DFT results

MACE-MPA-0 (machine-learned potential) predicts that Ca3SrTaNbO9 in P3m1 has an atomic volume of 16 Å³/atom. SevenNet-0 (machine-learned potential) predicts that cubic perovskite strontium ferrate(IV) (+1.5% biaxial strain in the (110) plane) has an atomic volume of 12 Å³/atom. MACE-MPA-0 (machine-learned potential) predicts that TaNbWMn in Imm2 has an atomic volume of 16 Å³/atom. DFT-LDA predicts that aluminum diboride in P6/mmm has an atomic volume of 8 Å³/atom.